Calculated properties

compound & space group & system & method & work function Φ [eV] \\
\hline
rhombohedral TaVCrC$_{2}$(11-20) surface & No. 160 & 4.5-Å-thick slab & HSE06 & 3.79 \\
FePt4Zn & P4/mmm & (101) surface, 10.6 Å film & GGA-PBEsol & 4.98 \\
tetragonal CaPt$_{3}$Si(100) surface & No. 107 & 8.0-Å-thick slab & r2SCAN+SOC & 4.10 \\
tetragonal Cr$_{2}$Rh$_{3}$Zn(101) surface & No. 123 & 8.5-Å-thick slab & r²SCAN & 4.07 \\